First-principles data

Q: What does r2SCAN give for ScAsSe (space group I4/mmm, no. 139)?
A: The formation energy is -1.37 eV per atom.

Q: What does PET-MAD-S 1.6 (machine-learned potential) give for CaZn4Se5 (space group I-4m2, no. 119)?
A: The lowest optical phonon at the zone centre (negative if imaginary) is 27.45 cm⁻¹.

Task: estimate the SevenNet-l3i5 (machine-learned potential) result for LaTeSe2O (space group P4/nmm, no. 129).
Answer: elastic constant C44 13.70 GPa, Poisson's ratio (Hill average) 0.343, longitudinal speed of sound in a polycrystal 3.725 km/s, transverse speed of sound in a polycrystal 1.821 km/s and elastic Debye temperature 210.3 K

Q: What does r2SCAN give for LaVO4 (space group I4_1/a, no. 88) (remark: doubtful: it includes the strain energy of another functional's geometry)?
A: The formation energy is -3.27 eV per atom.